DFT results

1. ZrVSe4 (Pc), -3.6% biaxial strain in the (001) plane: DFT (LDA) magnetic moment per atom 0.18 μB per atom
2. SnNbS2Se2 (P3m1): TPSS near-Fermi-level density of states (DOS, window half-width ≈ 0.2 eV) 0.520 states/eV per atom
3. Os4GeSi3 (R3), under biaxial strain of +1.5% in the (11-20) plane: mBJ calculated smallest direct gap 0.548 eV
4. Sn2GeSeTe2 (P-3m1), under biaxial strain of +1.6% in the (0001) plane: DFT-PBEsol lattice parameter a 4.322 angstrom, cell length c 10.35 angstrom, mass per unit volume 6.387 g/cm3, mean nearest-neighbour distance 2.987 angstrom, minimum first-shell distance around Ge 2.985 angstrom, longest Ge–neighbour distance in the first coordination sphere 2.985 angstrom
5. ferroelectric LiNbO3 (R3c), +1.6% biaxial strain in the (10-10) plane: PET-OMAD-S (machine-learned potential) E_strain 3.897 meV per atom, average in-plane normal stress (+ tensile, − compressive) 3.597 GPa
6. MoAl5 (P6_322): DFT (r2SCAN) ΔEf -0.27 eV atom⁻¹
7. Mg2ZrGeO6 (R3): DFT-PBE (remark: doubtful) hole effective mass mh* harmonically averaged over directions 4.524 m₀
8. Si4C (Cm), under biaxial strain of +0.5% in the (0001) plane: DFT (r2SCAN) lattice parameter a 6.148 angstrom, unit-cell parameter b 3.546 angstrom, cell length c 14.87 angstrom, mass per unit volume 2.573 g/cm3, mean nearest-neighbour distance 2.096 angstrom, minimum first-shell distance around C 1.883 angstrom